Computed values

GaAlBi2 (P3m1); GGA-PBEsol (remark: without LO-TO splitting); ω_max(Γ) 283 1/cm